Calculated properties

Calculations on Cu$_3$Zn$_2$Al$_8$ in Cmmm with DFT (r2SCAN) yield a resistivity–mean free path product along the worst axis of 15.1 ×10⁻¹⁶ Ω m². Calculations on La6Zn2Ga in Fmmm with DFT (r2SCAN) yield a plasma frequency of 3.51 eV, an RMS Fermi velocity of 4.54 ×10⁵ m/s, a resistivity–mean free path product (ρλ) of 19.2 ×10⁻¹⁶ Ω m², a plasma frequency along the direction where it is lowest of 3.19 eV, a largest principal value of ω$_p$ of 3.78 eV and a resistivity scaling figure of merit ρλ for the best axis of 16.9 ×10⁻¹⁶ Ω m². Calculations on La2PdAl6Si4 in R-3m with DFT (r2SCAN) yield a nearest-neighbour bond length d(Al–Si) of 2.51 Å, a nearest-neighbour bond length d(Pd–Al) of 2.53 Å and a nearest-neighbour bond length d(La–Si) of 3.07 Å. With DFT (r2SCAN), we obtain for IrPt$_2$Ga$_8$ in C2/m a L* of 77, an a* coordinate in CIELAB color space of 0.00, a b* of 0.00 and a chroma in the CIE L*a*b* colour space of 0.00. With DFT (r2SCAN), we obtain for Tb$_3$GaO$_6$ in Cmc2$_1$ an elastic stiffness C44 of 61.1 GPa, an elastic stiffness C55 of 53.2 GPa and an elastic stiffness C66 of 52.3 GPa. With DFT (r2SCAN), we obtain for VNiPt$_6$ in P4/mmm a plasma frequency of 4.04 eV, an RMS Fermi velocity of 3.01 ×10⁵ m/s, a resistivity–mean free path product (ρλ) of 9.95 ×10⁻¹⁶ Ω m², a plasma frequency along the direction where it is lowest of 3.36 eV, a largest principal value of ω$_p$ of 4.35 eV and a resistivity scaling figure of merit ρλ for the best axis of 8.58 ×10⁻¹⁶ Ω m². Calculations on Rb$_2$ZrS$_3$ in Cmcm with r²SCAN+rVV10 yield a magnitude of C$_Q$(Zr) of 15.8 MHz and a highest ν$_{NQR}$(Zr) of 4.44 MHz. With DFT (r2SCAN), we obtain for Bi$_3$SiO$_7$ in P6$_3$ a resistivity–mean free path product along the worst axis of 216 ×10⁻¹⁶ Ω m² and a degree of spin polarization of the current of -95 %. With DFT (r2SCAN), we obtain for Ti2NiPt in Pmmn a calculated band gap with SOC of 0.00 eV. With r²SCAN+rVV10, we obtain for K$_2$HgSe in Fm$\bar{3}$m an E above hull of 42 meV atom⁻¹, a cohesion energy of 2.25 eV per atom, a density of 4.91 g/cm3 and a spin-orbit-corrected formation energy per atom of -0.914 eV per atom. With DFT (r2SCAN), we obtain for Pt$_4$Cu$_5$Al in P$\bar{1}$ a calculated band gap with SOC of 0.00 eV. With DFT (r2SCAN), we obtain for Ca$_4$PtZn in C2/c an absorptive part of the interband relative permittivity at 3 eV of 2.3 and an absorptive part of the interband relative permittivity at 5 eV of 3.7.